DFT results

Within r²SCAN+SOC, monoclinic Rb₄NiO₄ in C2/m is found to have a calculated bandgap of 0.2 eV.

cubic NiAgAl₂ in Fm3̄m was studied in r²SCAN, where its calculated bandgap equals 0.0 eV.

Ba5As2OSe in P4/mmm was studied in RS-DDH, where its calculated bandgap equals 1.2 eV.

MgPd3Cu2 in P-3m1 was studied in HSE06, where its calculated bandgap equals 0.0 eV.

Within HSE06, tetragonal ordered Mg₀.₂₅Zn₀.₇₅Pd in P4/mmm is found to have a calculated bandgap of 0.0 eV.

tetragonal Cs₂TiClBr₅ in I4mm was studied in HSE06, where its calculated bandgap equals 2.7 eV.

Within HSE06+D3(BJ), C4Se6 in P21/c is found to have a calculated bandgap of 1.8 eV.

Within r²SCAN, orthorhombic Zn₂Hg₃S₂Te₃ in Imm2 (at 6 GPa) is found to have a calculated bandgap of 0.0 eV.

ZnWO4 in I41/a was studied in HSE06, where its calculated bandgap equals 3.6 eV.

Within r²SCANh, trigonal Cd₂Hg₄S₅Se in P3m1 is found to have a calculated bandgap of 0.7 eV.

Within M05, monoclinic K₂MgZrSe₃S in C2/m (C2/m order with 50% unlike pairs) is found to have a calculated bandgap of 2.7 eV.

Within HISS, triclinic C₄H₅N₃Se in P1̄ (at 1.5 GPa) is found to have a calculated bandgap of 4.8 eV.